Calculated properties

Ta2NbP, slab cut parallel to the (010) plane, thickness ≈ 14 Å, indices referred to the ordered cell, Zr substituted for the outermost Nb by DFT-r2SCAN => work function 3.83 eV
YScIn2N4 (P2/m), neutral indium vacancy defect (site 1 of 2), supercell size: 32 atoms by HSEsol => computed widest gap near the Fermi level 1.749 eV, computed gap between filled and empty levels 0.000 eV, net spin moment of the cell 3 μB, largest spin moment on one atom 0.447 μB
MgCu2SiS2Se2 (Fmm2), (110)-oriented surface, 5.5-Å-thick slab by BEEF-vdW => electron affinity 4.30 eV
BaPtNiAl5 (Imm2) by SOGGA => computed band gap 0.00 eV
Y2Fe3Al (P6_3/mmc), neutral aluminum vacancy defect, supercell size: 36 atoms by DFT-PBEsol => mean outward shift of the defect site's first shell of neighbours 0.052 Å, largest shift of a host atom 0.053 Å
Ti2Ta2Co (I4/mmm), neutral cobalt on the tantalum site, supercell size: 25 atoms by DFT-r2SCAN (remark: doubtful) => net spin moment of the cell 3.127 μB
Sr4Mg4Ga3Sn (Pm) by DFT-r2SCAN => density of states within about 0.4 eV of the Fermi level 0.568 states/eV per atom, energy of mixing from SrMgSn and SrMgGa in the Pnma structure 6.743 meV/atom
Sn2MnTe4 (C2/m), (110) surface, 11.7 Å film by DFT-r2SCAN => net moment 0.53 μB per atom
Li6Be3Si2Ge (Imm2) by OFR2 (remark: doubtful) => mean electron mass 0.43 electron masses
triclinic CuWO4 (P-1), substitutional iron impurity at the copper site, 1 of 4 replaced by DFT-HSE06 (remark: not the ground state) => computed gap between filled and empty levels 1.120 eV, net spin moment of the cell 7 μB, largest spin moment on one atom 3.546 μB
CdHgZn2Se4 (Pm) by WC (remark: doubtful: the gap is so narrow that the bands may be inverted) => mean electron mass 0.03 electron masses
Pb3SnTe4 (Cmmm), neutral tellurium vacancy defect (next to 5 Pb and 1 Sn), supercell size: 32 atoms, reference: pure elements by DFT-PBEsol => defect formation energy 2.06 eV